Calculated properties

DFT (PBEsol) run on tetragonal GeSc2Se2Te2 (I-4m2) finished: volume = 25.2 Å³ per atom